First-principles data

Q: What does transition-state theory on RPBE//r2SCAN+rVV10 give for the ligand transfer F* + SiBr4 → Br* + SiFBr3, which hands Br to a top Al atom (originally bonded to 2 O and 2 F) on a-Al2O3 with 7.2 F/nm² (1.11 nm^2 surface supercell) (remark: r2SCAN+rVV10 missed its lab check on barriers; one patch of a glass that a learned potential made; the surface is metastable, as it has a lower form)?
A: The log10(rate/s⁻¹) per free site, from the gas at 1 Torr and 150 °C is -11.4, the log10(rate/s⁻¹) per free site, from the gas at 1 Torr and 250 °C is -9.1 and the log10(rate/s⁻¹) per free site, from the gas at 1 Torr and 350 °C is -7.6.

Task: estimate the ωB97M-V/C-PCM//B3LYP-D4 result for Ge–Si bond cleavage in GeH(SiH3)(OH)-SiH3 (a cluster model of SiGe) by aqueous F⁻ in the presence of NH4⁺ (1 mol dm⁻³ preassociated etchant, 3 further water molecules treated explicitly, direct adduct-free route, not the lowest-lying one located) (remark: this method missed its lab check; ωB97M-V's barriers for Ge and SiGe are far above those from measured etch rates).
Answer: maximum Gibbs energy rise from the reactants or any minimum to a later transition state at 25 °C 140.6 kJ/mol

Q: What does ωB97M-V//ωB97X-D3(BJ) give for gaseous SeH(OSiMe3) (name: hydrido(trimethylsiloxo)selenium)?
A: The Se 4p weight in the hole orbital created by vertical ionization is 83 %, the O 2p weight in the hole orbital created by vertical ionization is 14 % and the RMS radius of the vertically ionized orbital is 1.5 Å.

Task: estimate the DD-r2SCAN + one-dimensional multiphonon theory with HSE06 coupling result for a N atom occupying an O lattice site neighboring antisite Zn on the Ga sublattice in InGaZnO4 (P2/m) (ordered cation arrangement, at the O site with 2 Ga and 2 Zn nearest neighbours, mean distance 1.99 Å, net magnetization 2 μB in charge state +2 and 1 μB in charge state +1, metastable structure in charge state +1) (remark: one charge is never the lowest (negative U); depends on where the coupling is taken; such values missed their lab check badly, and real capture can be far faster).
Answer: direct MPE hole capture cross section at room temperature (initial charge +1) 1.5e-23 cm²

Q: What does r2SCAN with semicore states give for an In atom (bonded to 5 O at 2.04 to 2.18 Å) in amorphous In-Ga-O with In:Ga = 2:1 (non-defective cell, melt-quench realization 3) (remark: such values missed their lab check, which had only other elements; a learned potential made the glass)?
A: The ¹¹⁵In C_Q is 278 MHz.

Q: What does DFT-HSE06 give for a Be atom occupying an Al lattice site neighboring an Al vacancy in w-AlN (charge-state-specific ground-state geometry) (remark: the spin is unsure; the pair may not be bound; not checked against measurements)?
A: The lowest eigenvalue of the elastic dipole tensor in charge state -2, with the Fermi level at the VBM (positive for lattice expansion) is -10.5 eV, the intermediate principal value of the force dipole tensor (elastic dipole, positive for dilation of the crystal) in the -2 charge state, E_F at the valence band top is 7.6 eV and the most positive principal value of the elastic dipole tensor for charge state -2, Fermi level pinned at the VBM (positive for an expansive defect) is 10.2 eV.

Task: estimate the DFT-HSE06 result for Cd on Ge's site in diamond-cubic Ge (Fd-3m) (at the measured lattice, charge -1, spin 1/2, about Cs symmetry, nucleus: Ge with 4 Ge at 2.44 to 2.46 Å, 6.25 Å from the atom with the most spin, mean of 2 alike) (remark: probably depends on the cell's size; sensitive to the k-mesh; the isotropic part lacks core polarization).
Answer: principal HFCC A(⁷³Ge), smallest in magnitude -1.26 MHz, intermediate-magnitude principal value of the ⁷³Ge hyperfine tensor -1.43 MHz and principal component of A(⁷³Ge) with the largest absolute value -6.92 MHz

Q: What does PBEsol on HSE06 geometries give for an Al atom occupying a Hf lattice site neighboring an Y atom occupying a Hf lattice site in HfZrO4 (Pc) (polar orthorhombic phase, alternating Hf/Zr (001) layers, charge state -1, S = 1/2, approximately C1 symmetry) (remark: this charge is never the stable one)?
A: The total spin-up minus spin-down population of the Al atoms is -0.01 electrons, the total spin-up minus spin-down population of the Hf atoms is 0.00 electrons, the total spin-up minus spin-down population of the O atoms is 1.01 electrons, the total spin-up minus spin-down population of the Y atoms is 0.00 electrons and the total spin-up minus spin-down population of the Zr atoms is -0.01 electrons.

Task: estimate the DFT-r2SCAN result for NiAl (Pm-3m) (in shear on (001) along [100], other stresses relaxed).
Answer: shear force per unit deformed area at 1.4% shear strain 1.86 GPa, shear force per unit deformed area at 3.5% shear strain 4.64 GPa, shear force per unit deformed area at 7% shear strain 9.21 GPa, shear force per unit deformed area at 10.5% shear strain 13.4 GPa, shear force per unit deformed area at 14% shear strain 16.9 GPa and shear force per unit deformed area at 17.5% shear strain 19.8 GPa

Q: What does rev-vdW-DF2 give for the band of the O-H stretch of OH bonded to Hf (the lower in wavenumber of 2 such; one mode per cell) at the reacting site after the step Hf-O-H* + Ti(OMe)4 → Hf-O-Ti(OMe)3* + MeOH (earlier: HfCl4 binds at O-H and loses Cl as HCl, then H2O replaces the grafted group's Cl with OH, releasing HCl (three times)) on (101)-oriented alpha-cristobalite SiO2 with 4.9 Q3 Si-OH surface sites per nm² (supercell cross-section 1.6 nm²) (remark: the product may have lower forms)?
A: The d_avg of the bonds involved in the stretching mode is 0.973 Å.

Q: What does DD-PBE0 on HSE06 geometries give for a Cd atom occupying a Ga lattice site neighboring a Fe atom occupying a Ga lattice site in wurtzite GaN (charge 0, spin 2, about C1 symmetry, nucleus: Cd with 4 N at 2.16 to 2.24 Å, part of the defect, 3.2 Å from the atom with the most spin)?
A: The spin-up minus spin-down electron count in the atom's Voronoi cell is -0.007 electrons.

Task: estimate the r2SCAN on r2SCAN+rVV10 geometries result for a surface Ga atom (bonded to H and 3 O; 0.1 Å above the adsorbate-free surface's top heavy atom) beside the adsorbed product of the step H2 → H* + H* (H2 dissociates at a bond to H) on clean β-Ga2O3(010) slab (θ = 0.73 nm⁻²) (remark: the surface is metastable, as it has a lower form; the product may have lower forms).
Answer: Bader charge on Ga in the ground state 1.64 e and final-state partial charge on Ga from Bader analysis, including the charge of the core hole 2.02 e

Task: estimate the HSE06 at r2SCAN's lattice result for a Si atom occupying an In lattice site neighboring the O self-interstitial in bixbyite In2O3 (Ia-3) (charge +2, C1 symmetry, local vibrational mode: the highest of 5, mainly a stretch of O-O) (remark: its lab check passed, but had no case like this).
Answer: harm. freq. 1214 cm^-1

Q: What does harmonic transition-state theory on optB88-vdW//rev-vdW-DF2 give for the reaction CH3CH(CH3)OH* → CH3C(CH3)OH* + H* on Ir(111) precovered with 1.9 (MeCp) per nm² (1.61 nm² cell) (remark: the same calculation in rev-vdW-DF2 missed its lab check on clean surfaces' barriers; any barrier to entering the layer is left out; may be too fast, as any rise to the separated fragments isn't counted)?
A: The log10(s_r) at 300 °C, with s_r the reactive sticking coefficient without blocking by the layer is -3.1.

Q: What does DFT-PBEsol give for the band of the O-H stretch of weakly hydrogen-bonded OH bonded to two Hf (one mode per cell) at the reacting site before the step O-H* + O-MoO2Cl* → (O)2MoO2* + HCl (earlier: MoO2Cl2 binds at O-H and loses Cl as HCl) on hydroxylated monoclinic HfO2(001), with 7.6 bridging OH per nm² (1.1 nm² cell) (remark: not checked against measurements)?
A: The surface-normal component of the infrared intensity per cell is 39 km/mol.

Q: What does HISS give for an O vacancy near the interface of GeO2 on Ge(001) (5.1 Å into the amorphous GeO2 from interface 2, total charge 0, reaction: Ge-Ge + a free H atom → Ge• + H-Ge, or a bridge of H) (remark: one path at one site in one model; not checked against measurements)?
A: The E_TS − E(neutral site) − E(free H atom) is 0.04 eV and the ΔE_FS vs. the neutral site and an isolated H atom is -2.35 eV.

Task: estimate the PBEsol ΔSCF on r2SCAN+rVV10 geometries result for a Cl atom (in AlClHO; bonded to Al; accepting an H bond from O) of the adsorbed product of the step O-AlMeCl* + H2O → O-AlCl(OH)* + CH4 (earlier: AlMe2Cl monomer binds at O-H and loses Me as CH4) on hydroxyl-terminated hexagonal La2O3(0001) with a surface OH density of 10.0 nm⁻² (θ = 0.83 nm⁻²) (remark: not checked against measurements; one of several forms of this termination; the surface is metastable, as it has a lower form; the product may have lower forms; a little less sure, as it converged slowly).
Answer: ΔE_B(Cl 2p3/2) relative to gaseous Me2AlCl, Cl bonded to Al -2.39 eV

Q: What does RPBE//r2SCAN+rVV10 give for the etch step (*Ge)2(*GeH)SiF + HF(g) + H2O(g) → (*Ge)(*GeH)SiF2 + *GeH + H2O(g) (HF breaking the Si-Ge back bond, with H2O as the proton's relay) on (2×1)-reconstructed Si0.5Ge0.5(100) surface with each dimer atom terminated by one hydrogen atom (attack on the 2.39 Å bond of the Si with pre-reaction bonds to F (1.61 Å) and Ge (2.38, 2.39, 2.45 Å), in a cell of 1.22 nm²) (remark: not checked against measurements; one random arrangement of the alloy)?
A: The coadsorption energy E_coads of both reactant molecules (negative = bound) is -0.07 eV, the E_rxn (non-interacting products minus non-interacting reactants) is -0.35 eV, the adsorbed product complex energy with respect to the isolated reactants is -0.25 eV and the E_des of the gaseous product is -0.10 eV.

Task: estimate the r2SCAN+rVV10 on rev-vdW-DF2 geometries result for an ordered monolayer of the alkyne C14H26 (R-C≡CH → RCC* + ½ H2, R = dodecyl) on bare Pt(111) (3.75 molecules per nm², 1 per cell) (remark: this kind of calculation missed its lab check; such changes were mostly too negative).
Answer: work function change upon coating -2.38 eV

Task: estimate the r2SCAN+rVV10 result for (010)-oriented NiSi (Pnma axes, b shortest) with 14.2 sulfur atoms per square nanometer adsorbed on its previously bare surface (1.13 nm^2 surface supercell) (remark: a rebuilt layer, which a real surface needn't reach; the starting surface has a lower form).
Answer: average Bader charge on added S atoms coordinated to 2 Si -1.35 e and d(S-Si), mean for added S bonded to 2 Si 2.135 Å

Q: What does LAK ΔSCF on r2SCAN geometries give for a Ti atom (bonded to 1 H at 1.79 Å, 3 N at 2.06 to 2.12 Å and 1 O at 2.54 Å; bonded to the added H; in the electrode's outer plane that the polarization points away from) at interstitial H (1.8 Å into the orthorhombic Hf0.5Zr0.5O2 from the electrode's outer plane that the polarization points away from) in a stack of orthorhombic Hf0.5Zr0.5O2 sandwiched between two TiN(111) electrodes (remark: atoms' shifts narrowly missed their lab check; one small model of the interface; the stack's own moments are left out)?
A: The XPS binding-energy shift of Ti 2p from the same atom's defect-free value is 0.18 eV.

Q: What does DFT-HSE06 give for near-interfacial O_i defect in an a-HfO2/a-In2O3 stack (1.1 Å into the amorphous In2O3 from interface 2, bonded to 2 In + 1 O at charge +2, bonded to 1 Hf + 3 In at charge -2) (remark: one site in one model; one charge is only metastable; the glass itself may hold the carrier; includes a wider rearrangement of the stack; the defect moves or rebonds away from this site; not converged with the cell's size; its depth differs with its charge; this method missed its lab check; includes rebonding)?
A: The ΔQ = (Σ m_i ΔR_i²)^½ between charge states +2 and +1 is 33.5 amu^½ Å.

Q: What does r2SCAN+rVV10 give for I adsorbed on clean Si(100)-p(2×2) with tilted dimers, 1.7 atoms/nm² (1.18 nm^2 surface supercell) (remark: this method missed its lab check on level shifts)?
A: The vacuum level offset between the modified and unmodified surfaces (modified minus unmodified), referenced to the bulk-like region of the slab is 0.11 eV.

Task: estimate the RPBE result for copper diffusion along the Σ11 (332)[1-10] symmetric tilt grain boundary in face-centered cubic aluminum (remark: the same calculation in r2SCAN missed its lab check).
Answer: segregation energy, E_seg, with respect to the most stable bulk site in Al (negative for attraction) -0.37 eV